Task: estimate the optB88-vdW//rev-vdW-DF2 result for the reaction Al(EtCp)(CH3)2* → Al(CH3)2* + (EtCp)* on Al-terminated RuAl(100) (remark: this method puts whole depositions too far uphill).
Answer: reaction energy with each species adsorbed separately 0.19 eV

Q: What does r2SCAN+rVV10//rev-vdW-DF2 give for the reaction NH3* → NH2* + H* on Ru(0001) precovered with 1.9 chd per nm² (1.59 nm² cell, chd: 1,3-cyclohexadiene) (remark: not checked against measurements)?
A: The reaction energy with each species adsorbed separately is -0.32 eV.

Task: estimate the rev-vdW-DF2//r2SCAN+rVV10 result for the reaction Si-H* + MoO2Cl2 → Si-(MoO2Cl2·H)* on (0001)-oriented 4H-SiC whose topmost Si atoms each carry one chemisorbed H (0.98 nm² cell) (remark: not checked against measurements; on the hexagonally stacked one of this polytype's two terraces).
Answer: adsorbed-product state energy with respect to the isolated reactants -0.61 eV

Task: estimate the rev-vdW-DF2 result for the reaction CCCCC* → CCC* + C2* on Ir(211) (remark: not checked against measurements).
Answer: reaction energy with each species adsorbed separately -0.67 eV

Q: What does optB88-vdW//rev-vdW-DF2 give for Mo(NH2)F4* → MoF4* + NH2* on the Mo/N-terminated β-Mo2N(001) surface (remark: this method puts whole depositions too far uphill)?
A: The reaction energy with each species adsorbed separately is 0.11 eV.

Task: estimate the rev-vdW-DF2 result for the reaction TiCpCl* → TiCl* + (Cp)* on N/Ti-terminated TiN(100) (remark: this method puts whole depositions too far uphill).
Answer: reaction energy with each species adsorbed separately 1.95 eV

Q: What does ωB97M-V//r2SCAN+rVV10 give for the reaction NH2* + PhSH → SPh* + NH3 (PhSH = benzenethiol) on amorphous Si3N4 with surface densities of 4.3 NH2 and 4.3 NH per nm² (1.16 nm² cell) (remark: not checked against measurements; its edge-sharing tetrahedra may be unusually reactive; one patch of a glass that a learned potential made; the slab has a lower form)?
A: The adsorbed-product state energy with respect to the isolated reactants is -0.38 eV, the ΔEr for non-interacting reactants going to non-interacting products is -0.23 eV and the ΔE_des (gaseous product) is 0.15 eV.

Q: What does r2SCAN+rVV10 give for the reaction O-H* + AlMe2(OiPr) → O-AlMe(OiPr)* + CH4 (AlMe2(OiPr) = isopropoxodimethylaluminium) on non-crystalline HfO2 with 6.7 surface OH groups per square nanometer (1.19 nm² cell) (remark: not checked against measurements; one patch of a glass that a learned potential made)?
A: The adsorbed-product state energy with respect to the isolated reactants is -3.54 eV, the ΔEr for non-interacting reactants going to non-interacting products is -3.24 eV, the ΔEr for non-interacting reactants going to non-interacting products, with the surface annealed is -3.51 eV and the ΔE_des (gaseous product) is 0.30 eV.

Task: estimate the RPBE//rev-vdW-DF2 result for the reaction SiCl2I2* → SiClI2* + Cl* on Si/Ti-terminated C54-TiSi2(131) (axes a < b < c) (remark: not checked against measurements; an adsorbate has partly split).
Answer: reaction energy with each species adsorbed separately -1.49 eV

Q: What does optB88-vdW//rev-vdW-DF2 give for the elementary step SiCl3CH3* → SiCl2CH3* + Cl* on the Si-terminated (210) surface of HfSi (cell with b < c < a) (remark: not checked against measurements)?
A: The reaction energy with each species adsorbed separately is -1.88 eV.

Task: estimate the rev-vdW-DF2 result for the reaction Ni(CH2CHCH)(Cp)* → Ni(Cp)* + CH2CHCH* on Al/Ni-terminated NiAl(110) (remark: this method puts whole depositions too far uphill).
Answer: reaction energy with each species adsorbed separately -0.26 eV

Task: estimate the r2SCAN+rVV10 result for the reaction Ru(CO)3(tmm·H)* + H2 → Ru(CO)2(tmm·H)(H2)* + CO on methylated amorphous SiO2 (a model of SiOCH), with 2.8 Si-CH3 and 1.4 OH per nm², carrying the product of O-H* + Ru(tmm)(CO)3 → O-Ru(CO)3(tmm·H)* (1.45 nm² cell) (remark: not checked against measurements; one patch of a glass that a learned potential made; the precursor's own reaction is doubtful; the slab may have a lower form).
Answer: adsorbed-product state energy with respect to the isolated reactants 0.97 eV, ΔEr for non-interacting reactants going to non-interacting products 1.14 eV and ΔE_des (gaseous product) 0.17 eV

Q: What does optB88-vdW//rev-vdW-DF2 give for *HCOOH + *I → *HCOO + *HI on Mo(111) (remark: not checked against measurements)?
A: The reaction energy with each species adsorbed separately is 1.38 eV.

Task: estimate the rev-vdW-DF2 result for the reaction PtCl2(CO)2* → PtCl2(CO)* + CO* on Si-terminated PtSi(011) (axes b < a < c) (remark: this method puts whole depositions too far uphill; a pose with a barely broken bond is lower).
Answer: reaction energy with each species adsorbed separately -0.44 eV

Q: What does r2SCAN+rVV10//rev-vdW-DF2 give for the reaction cyclo[CH2CH2CH2CH2CH2]* → cyclo[CH2CH2CH2CH2CH]* + H* on N-terminated ε-TaN(10-11) (remark: not checked against measurements)?
A: The reaction energy with each species adsorbed separately is -1.17 eV.

Q: What does rev-vdW-DF2 give for dissociation of cyclic CH(SiH2)CHCHCHCH* into (Cp)* + SiH2* on Si-terminated TaSi2(10-12) (remark: not checked against measurements)?
A: The reaction energy with each species adsorbed separately is 0.40 eV.

Q: What does r2SCAN on r2SCAN+rVV10 geometries give for the reaction B-N + H2 → B-H + H-N of one molecule with one B-N bond in H-containing amorphous SiBCN (8 at.% H, simulated as Si28B24N54C8H10) (mean over 3 typical bonds) (remark: the same calculation in r2SCAN+rVV10 missed its lab check on reaction energies; the glass is a bond-switching model; this glass's gap and easiest reactions may be those of defects; at some sites the attacked bond doesn't fully break)?
A: The product-state energy with the free molecule plus empty glass as the zero of energy (negative = more stable) is 0.30 eV.

Q: What does r2SCAN+rVV10//rev-vdW-DF2 give for cleavage of hydrogen from surface-bound CHCHCHC, with CHCHCC and H both staying adsorbed, on CoSi2(111) terminated by silicon (remark: not checked against measurements)?
A: The reaction energy with each species adsorbed separately is 0.47 eV.

Task: estimate the r2SCAN+rVV10//rev-vdW-DF2 result for *CHC + *O → *C2 + *OH on Pt(111) (remark: not checked against measurements).
Answer: reaction energy with each species adsorbed separately 0.88 eV

Q: What does r2SCAN+rVV10//rev-vdW-DF2 give for the reaction SiF* → F* + Si* on Si-terminated Mo3Si(110) (remark: not checked against measurements)?
A: The reaction energy with each species adsorbed separately is -0.03 eV.

Task: estimate the RPBE//r2SCAN+rVV10 result for the reaction Ge2H5* → GeH* + GeH4(g) (elimination from an adsorbed fragment; the group's GeH3 leaves with one of its own H atoms) at the two atoms of one dimer (Si-Ge2H5 and Si-H) on hydrogen-passivated (2×1) reconstruction of the silicon (001) surface, outside the reaction site (2.36 nm² cell) (remark: not checked against measurements).
Answer: E_rxn to fully separated products 1.32 eV, reaction energy ΔE before by-product desorption, products adsorbed 1.50 eV and desorption energy of the volatile product -0.18 eV

Q: What does r2SCAN+rVV10 give for the reaction Si-O + HF → Si-F + H-O of one molecule with one Si-O bond in a-MgSiO3 (at one 1.62 Å bond picked for a low product, with the attacked Si bonded to 4 O, and the leaving O to 1 Si and 2 Mg at angles of 91° and 170° to the bond) (remark: this method missed its lab check on reaction energies; a learned potential made the glass; other bonds change too; the search is unsure in glasses with a metal; the molecule splits at another bond first)?
A: The product-state energy with the free molecule plus empty glass as the zero of energy (negative = more stable) is -1.26 eV.

Task: estimate the rev-vdW-DF2 result for Ti(N(CH3)2)2Cl2* + AlH(CH3)2* → Ti(N(CH3)2)2Cl* + AlH(CH3)2Cl* on the Al-terminated γ-TiAl(110) surface (remark: this method puts whole depositions too far uphill; a bond is so stretched that an adsorbate may be little more than its pieces).
Answer: reaction energy with each species adsorbed separately 0.14 eV

Task: estimate the optB88-vdW//rev-vdW-DF2 result for the formation of W(N(CH3)2)* and O* from WO(N(CH3)2)* on the (110) surface of tungsten (remark: this method puts whole depositions too far uphill).
Answer: reaction energy with each species adsorbed separately 0.43 eV

Q: What does r2SCAN+rVV10 give for the reaction Ru(EtCp)2 → C14H17Ru* + H* (by C-H scission; Ru(EtCp)2 = bis(ethylcyclopentadienyl)ruthenium) at a full inhibitor layer of benzenethiol (bound by PhSH → C6H5S* + ½ H2; 5.4 per nm²), less one molecule per cell, on Cu(111) (clean surface) (1.48 nm² cell) (remark: not checked against measurements; the inhibitors move aside, over an unknown barrier)?
A: The adsorbed-product state energy with respect to the isolated reactants is 1.90 eV.

Q: What does RPBE//rev-vdW-DF2 give for Mo(OH)Cl4* → MoCl4* + OH* on the Si-terminated (10-11) surface of hexagonal MoSi2 (remark: this method puts whole depositions too far uphill; the surface itself rearranges)?
A: The reaction energy with each species adsorbed separately is -0.22 eV.

Q: What does optB88-vdW//rev-vdW-DF2 give for the reaction Al(N(CH3)2)(EtCp)* → Al(EtCp)* + N(CH3)2* on Al/Co-terminated CoAl(110) (remark: this method puts whole depositions too far uphill)?
A: The reaction energy with each species adsorbed separately is 0.00 eV.

Q: What does optB88-vdW//rev-vdW-DF2 give for the reaction Ta(CH3)Cl* → TaCl* + CH3* on Al-terminated Al3Ta(110) (remark: this method puts whole depositions too far uphill)?
A: The reaction energy with each species adsorbed separately is 0.32 eV.

Q: What does r2SCAN+rVV10 give for the reaction Si-O + HF → Si-F + H-O of one molecule with one Si-O bond in H-containing amorphous SiOCN (11 at.% H, simulated as Si40O40N18C10H14) (at one 1.63 Å bond picked for a low transition state, with the attacked Si bonded to 4 O, and the leaving O to 2 Si at an angle of 144° to the bond) (remark: this method missed its lab check on reaction energies; the glass is a bond-switching model)?
A: The product-state energy with the free molecule plus empty glass as the zero of energy (negative = more stable) is -1.34 eV.

Task: estimate the r2SCAN+rVV10//rev-vdW-DF2 result for SiCl3F(ads) → SiCl2F(ads) + Cl(ads) on Ni-terminated δ-Ni2Si(100) (axes b < a < c) (remark: not checked against measurements).
Answer: reaction energy with each species adsorbed separately -1.01 eV

Task: estimate the r2SCAN+rVV10//rev-vdW-DF2 result for CH3C(CH)CH2* → CH3C(CH)CH* + H* on Al/Sc-terminated Al3Sc(111) (remark: not checked against measurements).
Answer: reaction energy with each species adsorbed separately -0.48 eV

Q: What does r2SCAN+rVV10//rev-vdW-DF2 give for CH3CCH2* → CH2CCH2* + H* on Al/Rh-terminated RhAl(110) (remark: not checked against measurements)?
A: The reaction energy with each species adsorbed separately is -0.13 eV.